tetragonal InZr2N2 (#129) was studied in r²SCAN, where its energy of formation equals -1.42 eV per atom.